Calculated properties

Formula & Symmetry & System & Method & Remark & Result \\
\hline
Y$_{5}$AgCu$_{2}$ & I4/mcm & neutral C$_\text{i}$ defect, 32-atom cell & OFR2 & - & N(E) within ~0.4 eV of E$_{F}$ 1.098 states/eV per atom \\
Sc$_{3}$P$_{2}$Bi & P6$_{3}$/mmc & Hf$_\text{Sc}$ defect (3-fold site), 1 in 18 & HISS & - & N(E) within ~0.4 eV of E$_{F}$ 0.253 states/eV per atom \\
La$_{2}$CrGa$_{6}$ & Fm$\bar{3}$m & - & HSE06 & not the ground state & N(E) within ~0.4 eV of E$_{F}$ 0.297 states/eV per atom; spin polarization near the Fermi level -9.25 %; largest single-site spin moment (m$_{max}$) 3.281 Bohr magnetons \\
Sc7Ga3N2 & Cmmm & neutral Ga vacancy (next to 2 Ga and 10 Sc), 24-atom cell & optB88-vdW & - & N(E) within ~0.4 eV of E$_{F}$ 0.639 states/eV per atom \\
D019 Ti$_{3}$Sn & - & Mn$_\text{Sn}$ defect, 25% Mn & r2SCAN & doubtful: the cells may be in different spin or electronic states, so their differences needn't come from the stated change & N(E) within ~0.4 eV of E$_{F}$ 0.952 states/eV per atom \\
VZn3Ga3 & R-3m & neutral V vacancy, 28-atom cell & MS-B86bl & - & N(E) within ~0.4 eV of E$_{F}$ 0.367 states/eV per atom \\
Rb$_{2}$TiF$_{5}$ & P4/mmm & Br$_\text{F}$ defect (2-fold site), 1 in 20 & LDA & - & N(E) within ~0.4 eV of E$_{F}$ 0.406 states/eV per atom; spin polarization near the Fermi level 97.43 %; M$_{tot}$ per cell 4 Bohr magnetons; largest single-site spin moment (m$_{max}$) 0.933 Bohr magnetons \\
Ta$_{4}$CoNiAl$_{6}$ & P2/m & - & r2SCAN & - & N(E) within ~0.4 eV of E$_{F}$ 0.650 states/eV per atom; ΔE$_{mix}$ vs. R$\bar{3}$m Ta$_{2}$NiAl$_{3}$ and R$\bar{3}$m Ta$_{2}$CoAl$_{3}$ 1.470 meV atom⁻¹ \\
Zr$_{6}$AuSn & Pm$\bar{3}$ & - & MS-PBEl & - & N(E) within ~0.4 eV of E$_{F}$ 0.837 states/eV per atom \\
TiTaAlC & P-6m2 & N substituting for C, 1 in 8 & r2SCAN+SOC & - & N(E) within ~0.4 eV of E$_{F}$ 0.333 states/eV per atom \\
TaSnS$_{3}$Se & P3m1 & - & HSE12 & - & N(E) within ~0.4 eV of E$_{F}$ 0.216 states/eV per atom \\
Ba$_{2}$MgAg$_{2}$ & P4/mbm & neutral V$_\text{Mg}$ defect, 30-atom cell & PBEsol & - & N(E) within ~0.4 eV of E$_{F}$ 0.726 states/eV per atom \\